Simulation summary

Within DFT (PBEsol), a neutral niobium-site vacancy in LaNbO₄ (P2/c, monoclinic) (24-atom cell, from the pure elements) is found to have a formation energy of 16.89 eV.
A neutral Si vacancy in Sc3NiGa3Si2 (P31m) (27-atom cell, from the pure elements) was studied in r2SCAN meta-GGA, where its formation energy equals 1.25 eV.
Within mBEEF, a neutral phosphorus-site vacancy (4-fold site) in AlLa₂Ni₄P₃ (P-4m2, tetragonal) (30-atom cell, from the pure elements) (remark: doubtful: it includes the strain energy of another functional's geometry) is found to have a formation energy of 3.31 eV.
Neutral interstitial tantalum in Mo₃S₇TaTe (P3m1, trigonal) (36-atom cell, from the pure elements) was studied in PET-OMat-S (machine-learned potential) (remark: doubtful: it includes the strain energy of another functional's geometry), where its formation energy equals 1.51 eV.
Within BEEF-vdW, a neutral palladium-site vacancy (site 1 of 5) in CuPd₁₂Sb₃ (P4/mmm, tetragonal) (32-atom cell, from the pure elements) (remark: doubtful: it includes the strain energy of another functional's geometry) is found to have a formation energy of 0.95 eV.
A neutral lanthanum-site vacancy in Ge₂LaMgPt (I-4m2, tetragonal) (25-atom cell, from the pure elements) was studied in DFT (PBEsol), where its formation energy equals 4.41 eV.
Within MS-B86bl, a neutral Mo vacancy (site 2 of 4) in Mo4SSe5Te2 (P1) (24-atom cell, from the pure elements) (remark: doubtful: it includes the strain energy of another functional's geometry) is found to have a formation energy of 3.95 eV.
A neutral hydrogen-site vacancy in H₆KRhSr (F-43m, cubic) (36-atom cell, from the pure elements) was studied in PET-OMat-S+D3(BJ) (machine-learned potential), where its formation energy equals 1.50 eV.